We ran HSE06 on r²SCAN geometries on an O atom (bonded to 2 In and 1 Zn; 3.32 Å from the defect) at interstitial H (charge -1; as H on metal; nearest metals In at 1.8 Å, Ga at 2.7 Å, Zn at 2.8 Å, Ga at 3.1 Å and In at 3.3 Å) in a-InGaZnO4 (low density, 4.75 g/cc) (remark: such values missed their lab check; a learned potential made the glass; usually not the lowest form at this charge; the sign means little, as η is near 1) and found that its quadrupole coupling C_Q of ¹⁷O is 6.03 MHz.